carbon on the oxygen site with added hydrogen near the interface of a-Al2O3 on a-InGaZn4O7, 6.6 Å from interface 1 on the amorphous InGaZn4O7 side
functional: DFT (r2SCAN)
remark: one site in one model; the passivant doesn't stay bonded at the defect; its depth differs with its charge; this method missed its lab check
oxygen-hydrogen bond length, charge state +7: 0.977 Å
oxygen–hydrogen harmonic stretching wavenumber, charge state +7: 3512 cm-1
anharmonic O-H stretch wavenumber, charge state +7: 3265 cm-1
harmonic ν(O-D) at q = +7: 2557 cm-1
anharmonic O-D stretch wavenumber at charge state +7: 2427 cm-1

H at an interstitial site in amorphous In-Ga-Mg oxide (In:Ga:Mg = 1:1:1 at. ratio), q = 0, hydroxyl site: O coordinated by Mg (2.15 Å), In (2.26 Å), In (2.57 Å), next O 2.32 Å away from H
functional: DFT (r2SCAN)
remark: a learned potential made the glass
O-H bond length: 0.973 Å
QTAIM charge of H: 0.48 e

regular Si-Si bond with added H and OH near the interface of SiO2 on Si0.5Ge0.5(001) strained to Si, 1.6 Å from interface 1 on the Si0.5Ge0.5 side
functional: DFT (r2SCAN)
remark: one site in one model; its depth differs with its charge; this method missed its lab check
oxygen-hydrogen bond length, charge state 0: 0.972 Å
oxygen–hydrogen harmonic stretching wavenumber, charge state 0: 3517 cm-1
anharmonic O-H stretch wavenumber, charge state 0: 3246 cm-1
harmonic ν(O-D) at q = 0: 2560 cm-1
anharmonic O-D stretch wavenumber at charge state 0: 2417 cm-1

carbon on the oxygen site with added hydrogen near the interface of a-Al2O3 on a-InGaZnO4, 1.2 Å from interface 1 on the amorphous InGaZnO4 side
functional: DFT (r2SCAN)
remark: one site in one model; the passivant doesn't stay bonded at the defect; its depth differs with its charge; this method missed its lab check
oxygen-hydrogen bond length, charge state +7: 0.982 Å
oxygen–hydrogen harmonic stretching wavenumber, charge state +7: 3419 cm-1
anharmonic O-H stretch wavenumber, charge state +7: 3156 cm-1
harmonic ν(O-D) at q = +7: 2489 cm-1
anharmonic O-D stretch wavenumber at charge state +7: 2351 cm-1

N on Si's site with added H near the interface of SiO2 on Si(001) (model 2), 0.8 Å into the amorphous SiO2 from interface 1
functional: DFT (r2SCAN)
remark: one site in one model; its depth differs with its charge; this method missed its lab check
oxygen-hydrogen bond length, charge state 0: 0.965 Å
oxygen–hydrogen harmonic stretching wavenumber, charge state 0: 3719 cm-1
anharmonic O-H stretch wavenumber, charge state 0: 3510 cm-1
harmonic ν(O-D) at q = 0: 2707 cm-1
anharmonic O-D stretch wavenumber at charge state 0: 2596 cm-1